Simulation summary

DFT-LDA gives AlGaZr in Pmma a near-Fermi-level density of states (DOS, window half-width ≈ 0.2 eV) of 0.343 states/eV per atom.

SOGGA predicts that Ag2K in Imma (constrained to the KIn2 lattice) has a near-Fermi-level density of states (DOS, window half-width ≈ 0.2 eV) of 0.350 states/eV per atom.

DFT (PBEsol) predicts that A15 Ta3Au in Pm-3n (-0.5% biaxial strain in the (001) plane) has a near-Fermi-level density of states (DOS, window half-width ≈ 0.2 eV) of 1.461 states/eV per atom, an energy difference ΔE with respect to the unstrained lattice of 1.207 meV atom⁻¹ and an average in-plane stress (tensile positive) of -2.357 GPa.

vdW-DF-cx predicts that ordered Hf0.5Zr1.5Au in P4mm has a near-Fermi-level density of states (DOS, window half-width ≈ 0.2 eV) of 0.474 states/eV per atom.

r2SCAN+SOC predicts that TaNi in P4/nmm (-0.75% biaxial strain in the (001) plane) has a near-Fermi-level density of states (DOS, window half-width ≈ 0.2 eV) of 0.508 states/eV per atom, a Fermi-surface average of vF of 4.692 10⁵ m/s, an energy difference ΔE with respect to the unstrained lattice of 1.547 meV atom⁻¹ and an average in-plane stress (tensile positive) of -2.389 GPa.

DFT (PBEsol) predicts that NiCrP in P-62m has a near-Fermi-level density of states (DOS, window half-width ≈ 0.2 eV) of 0.810 states/eV per atom, a spin polarisation near the Fermi level of -10.49 % and a highest spin moment of any atom of 1.010 Bohr magnetons.

DFT (PBEsol) gives GaZnIr2 in Fm-3m a near-Fermi-level density of states (DOS, window half-width ≈ 0.2 eV) of 0.241 states/eV per atom, a Fermi-surface average of vF of 9.715 10⁵ m/s, a Drude plasma energy ħω_p averaged over directions of 6.817 eV and a (ρλ)_avg over directions of 10.94 10⁻¹⁶ Ω m².

DFT-LDA predicts that ZrHf3C4 in Cmmm has a near-Fermi-level density of states (DOS, window half-width ≈ 0.2 eV) of 0.147 states/eV per atom.